crystal; system; functional; Si–O(leaving group) distance [Å]; Si–F distance to the incoming group [Å]; angle θ between the newly formed bond and the bond to the leaving group (LG) [deg]
second intermediate in the aqueous cleavage of the Si-O bond of Si(CH3)2(OH)-OSiH3 (a cluster model of a low-k organosilicate) by HF; "3 further explicit waters, etchant at 1 mol/L, associative path; at this point: adduct"; B3LYP-D4/C-PCM; 1.907; 1.779; 172